Computed values

[DFT-PBE] ordered Ge₀.₁₂₅Si₀.₈₇₅C (P3m1, trigonal): volume per atom = 10.7 A^3/atom